At the AM05 level, MgCdSSe in P3m1, #156 (-2.4% biaxial (10$\bar{1}$0) strain at constant perpendicular cell length) shows a ΔE vs. the undeformed cell of 10.71 meV per atom and a mean biaxial stress (tension positive) of -2.891 GPa. According to SevenNet-l3i5 (machine-learned potential), Ba2TiPbO6 in Amm2 (+2.4% biaxial strain in the (100) plane) has a ΔE vs. the undeformed cell of 6.763 meV per atom and a mean biaxial stress (tension positive) of 2.788 GPa. At the PBEsol level, NbMoO$_5$ in Amm2, #38 ((001) plane strained biaxially by -1.2%) (remark: doubtful) shows a ΔE vs. the undeformed cell of 4.795 meV per atom. At the PET-OMat-S (machine-learned potential) level, Ta3Nb3C2N4 in Cm (+2% biaxial strain in the (001) plane, other dimensions held) shows a ΔE vs. the undeformed cell of 19.15 meV per atom and a mean biaxial stress (tension positive) of 13.18 GPa. At the PET-OMat-S (machine-learned potential) level, ordered Si$_{2.5}$Ge$_{0.5}$N$_4$ in Pm, #6 ((001) plane strained biaxially by +1%) shows a ΔE vs. the undeformed cell of 2.906 meV per atom and a mean biaxial stress (tension positive) of 4.171 GPa. At the PET-OMat-S (machine-learned potential) level, ordered HgS$_{0.5}$Te$_{0.5}$ in P3m1, #156 ((0001) plane strained biaxially by -0.5%) shows a ΔE vs. the undeformed cell of 0.284 meV per atom and a mean biaxial stress (tension positive) of -0.307 GPa. According to EAM (force field), Co$_2$AgCu in R3m, #160 ((0001) plane strained biaxially by -1%) has a ΔE vs. the undeformed cell of 2.036 meV per atom and a mean biaxial stress (tension positive) of -2.548 GPa. At the PET-MAD-S 1.6 (machine-learned potential) level, Mg$_2$TiSiO$_6$ in R3, #146 (+1.6% biaxial (10$\bar{1}$0) strain at constant perpendicular cell length) shows a ΔE vs. the undeformed cell of 6.384 meV per atom and a mean biaxial stress (tension positive) of 6.452 GPa.